DFT results

crystal  symmetry  method  result
SrMg2Ag  Cmcm  r²SCAN  field gradient Vzz (Sr) 3.08 ×10²¹ V/m²; field gradient's asymmetry (Sr) 0.36; quadrupole coupling size (Sr) 22.7 MHz; highest NQR line (Sr) 3.75 MHz; field gradient Vzz (Mg) -0.73 ×10²¹ V/m²; field gradient's asymmetry (Mg) 0.91
Ba2Pt3AuGe4  P-4m2  r²SCAN  field gradient Vzz (Ba) 1.31 ×10²¹ V/m²; field gradient's asymmetry (Ba) 0.58; quadrupole coupling size (Ba) 7.48 MHz; highest NQR line (Ba) 3.94 MHz